DFT results

According to HSE06@PBE, Al₂GaPAs₂ [No. 156] (under uniaxial strain of -1% in the [0001] direction) has a theoretical band gap of 2.0 eV.